* the first transition state in the aqueous cleavage of the Al-N bond of AlF2(H2O)-NHAl(OH)2(H2O) (a cluster model of AlN) by H3PO4, 3 further explicit waters, etchant at 1 mol/L, a path on which the metal first binds the new group; at this point: Al-O forms: ωB97M-V/SMD//B3LYP-D4 Al–N(leaving group) Wiberg bond index 0.49, intrinsic atomic orbital (IAO) charge on the Al center 1.55 e, IAO-derived partial atomic charge on the N being displaced -1.04 e, bond order (Wiberg) of the nascent Al–O bond 0.12
* first reaction intermediate in the aqueous-phase scission of the Al–N linkage of Al(NH<sub>2</sub>)<sub>2</sub>(NH<sub>3</sub>)–NHAl(NH<sub>2</sub>)<sub>2</sub>(NH<sub>3</sub>) (modelling AlN) by F⁻, 3 further explicit waters, etchant at 1 mol/L, a path on which the metal first binds the new group; at this point: with the bond whole and a new group other than water on the metal: ωB97M-V/SMD//B3LYP-D4 Al–N(leaving group) Wiberg bond index 0.45, intrinsic atomic orbital (IAO) charge on the Al center 1.36 e, IAO-derived partial atomic charge on the N being displaced -1.02 e, Al-F Wiberg bond order (new bond) 0.40